bare RuAl(110), surface Ru atom (bonded to 6 Al and 4 Ru, and to C and O of the adsorbate; 0.1 Å above the adsorbate-free surface's top heavy atom) beside intact adsorbed CF3COOH, coverage 1.00 per nm²
functional: PBEsol ΔSCF on r2SCAN+rVV10 geometries
remark: its lab check passed, but had no case like this
Ru 3d5/2 chemical shift referenced to the substrate's own Ru 3d5/2 line: 0.50 eV